Computed values

a-Hf-Ba-O (cation ratio Hf:Ba = 69:31) was studied in r²SCAN with HSE06's shift (remark: a learned potential made the glass), where its calculated Tauc optical gap equals 5.42 eV and its index of refraction at 633 nm equals 1.962.
Within HSE06, a-Si26.5Sc9.3O58.4N5.8 (remark: a learned potential made the glass) is found to have a calculated gap with tail states of 4.84 eV.